Computed values

1. BaAgSn in C2: r2SCAN a 9.630 Å, cell parameter along the b axis 8.699 Å, unit-cell parameter c 5.088 Å, ρ 6.679 g/cm^3, mean nearest-neighbour distance 3.117 Å, mean interatomic distance between barium and its 12 nearest neighbouring atoms 3.599 Å
2. HfSnS2Te2 in P3m1: r²SCAN+D3(BJ) a 3.835 Å, unit-cell parameter c 12.91 Å, ρ 6.227 g/cm^3, mean nearest-neighbour distance 2.689 Å, distance from sulfur to the closest atom in its first coordination shell 2.551 Å, longest S bond length in the first coordination shell 2.631 Å